aqueous Y(OH)F(H<sub>2</sub>O)-OY(OH)<sub>2</sub>(H<sub>2</sub>O) + H<sub>3</sub>PO<sub>4</sub> reaction (Y–O cleavage, Y<sub>2</sub>O<sub>3</sub> cluster model), 3 additional explicit water molecules, 1 M etchant, pathway in which the metal first binds the incoming group | LC-ωPBE-D3(BJ)/SMD//B3LYP-D4 (remark: this method missed its lab check; includes the metal's uptake of water; the metal may hold too few waters; forms with a further bridge, which can be much lower, were left out) | G<sub>rel</sub> of the reactant complex (RC) at 25 °C, with the infinitely separated reactants set to zero -140.8 kJ/mol | Gibbs energy of activation Δ‡G for TS1 measured from the isolated reactants (formation of the Y-O bond, 25 °C) -132.3 kJ/mol | G(first intermediate) − G(separated reactants) at 25 °C (intermediate with the bond intact and a new non-water group on the metal) -172.2 kJ/mol | free energy of the second transition state (formation of the Y–O bond) relative to the isolated reactants at 25 °C -162.0 kJ/mol